With r²SCAN+rVV10, we obtain for the etch step SF4(g) → F (on 2 Sr) + F (on 3 Sr and 1 Ti) + SF2 (on 2 O and 2 Sr), with the surface's Ti-O, Sr-O and Sr-O parted (SF4 breaking its S-F bond) on bare tetragonal SrTiO3(001), SrO-ended (1.21 nm² cell) (remark: the saddle covers only a later part of the step) a Bader charge of the reacting Sr at the TS of 1.66 e, a Bader charge of the reacting O at the TS of -1.37 e, a Bader charge of the reacting S at the TS of 2.24 e and a Bader charge of the reacting F at the TS of -0.71 e.